Calculated properties

compound & symmetry & system & theory & remark & result & observed \\
\hline
Ti8C2N3(2 2 1) surface & #12 & - & DFT-r2SCAN & - & surface energy 1.93 J/m2 & - \\
tetragonal lead tellurite & - & - & DFT-HSE06 & - & theoretical band gap 3.82 eV & - \\
Sn2Te5 & C2/m & - & DFT-r2SCAN & - & density 5.63 g/cm³; energy above competing phases 60 meV/atom; cohesive energy 2.65 eV/atom & - \\
Sr2Mo3O8 (strontium molybdenum oxide) & #186 & - & r2SCAN+U & - & bulk modulus 139 GPa & - \\
Ba3MoO6 (barium molybdenum oxide) & #148 & - & DFT-r2SCAN & - & shear modulus 22 GPa; Young's modulus 61 GPa & - \\
HfCrSi & Pnma & gap: HSE06, wavelength: 193, period: 100, width: 30, height: 150 & r2SCAN, with independent particles & - & film's refractive index n at 193 nm 2.04; film's extinction coefficient k at 193 nm 1.85 & - \\
NaTaN2 (sodium tantalum nitride) & #166 & - & DFT-r2SCAN & - & shear modulus 107 GPa; Young's modulus 258 GPa & - \\
LiGe3SbTe5 & #160 & - & DFT-r2SCAN & - & electronic permittivity by r2SCAN 26.91 & - \\
Sr5Bi2O2 (strontium bismuth oxide) & #12 & temperature: 300 & Boltzmann equation in r2SCAN & - & mean lattice thermal conductivity at 300 K by the Boltzmann equation in r2SCAN 1.16 W/(m K); lattice thermal conductivity in r2SCAN at 300 K in the worst direction 1.02 W/(m K); ratio of the best direction's lattice thermal conductivity to the worst's at 300 K by the Boltzmann equation in r2SCAN 1.22; mean width of the phonons, as a share of their frequency, at 300 K by the Boltzmann equation in r2SCAN 5.71 %; share of the lattice thermal conductivity that is tunnelling between modes at 300 K by the Boltzmann equation in r2SCAN 15.27 % & - \\
CaRhAs2 (calcium rhodium arsenide) & #63 & (0 0 1) surface plane & r2SCAN+rVV10 & - & work function 4.08 eV & - \\
La2ON & R-3m & - & DFT-r2SCAN & - & shear modulus 68 GPa; Young's modulus 173 GPa & - \\
InCdAgPo3 & #8 & - & r2SCAN+rVV10 & - & formation energy -0.18 eV/atom & - \\
CsCuZrS3 (cesium copper zirconium sulfide) & #63 & - & r2SCAN+rVV10 & - & formation energy -1.53 eV/atom & - \\
LaYMn4Si4 (lanthanum yttrium manganese silicide) & #123 & (1 0 2) surface plane & DFT-r2SCAN & - & work function 3.56 eV & - \\
erbium arsenide & #225 & - & DFT-r2SCAN & - & bulk modulus 86 GPa & - \\
pyrite-type zinc diselenide & #205 & - & DFT-HSE06 & - & theoretical least direct gap 2.00 eV & - \\
nickel tellurite(1 1 0) surface & #62 & - & r2SCAN+U & - & surface energy 0.61 J/m2 & - \\
Pb2WO5 (lead tungsten oxide) & #12 & - & DFT-r2SCAN & - & density 7.98 g/cm³; energy above competing phases 5 meV/atom; cohesive energy 5.35 eV/atom & - \\
SmMoO4F & P21/c & - & DFT-HSE06 & 4f levels left out & theoretical least direct gap 5.60 eV & - \\
ZrMo2O8 & C2/c & - & DFT-r2SCAN & - & density 4.75 g/cm³; energy above competing phases -9 meV/atom; cohesive energy 6.14 eV/atom & density = 4.771 g/cm³ (monoclinic, powder, X-ray density, X-ray diffraction) \\
CaAl9TiO15(BO3) & P63/m & - & DFT-r2SCAN & - & bulk modulus 220 GPa & - \\
Mg3ReH7 (magnesium rhenium hydride) & #194 & - & r2SCAN with independent particles and HSE06's gap & - & Abbe number 20.5; spread of the onset of absorption between polarisations 0.16 eV; electronic permittivity by independent particles 4.65; limiting solar efficiency of a film 500 nm thick 0.3 %; absorption coefficient at 589 nm 0.00 per μm & - \\
olivine-type Ca2SiSe4 & - & - & r2SCAN+rVV10 & - & bulk modulus 40 GPa & - \\
Mg4Ir7As6 (magnesium iridium arsenide) & #229 & - & DFT-r2SCAN & - & density 11.77 g/cm³; energy above competing phases 4 meV/atom; cohesive energy 4.84 eV/atom; states at Fermi level 0.35 per eV per atom & - \\